DFT results

Q: What does G0W0@r2SCAN, before the exciton give for double perovskite cesium sodium indium chloride?
A: The calculated G0W0 band gap without excitonic effects is 6.23 eV.

Q: What does G0W0@r2SCAN, before the exciton give for BiCl$_{3}$ (bismuth chloride) (P6$_{3}$/m)?
A: The calculated G0W0 band gap without excitonic effects is 4.55 eV.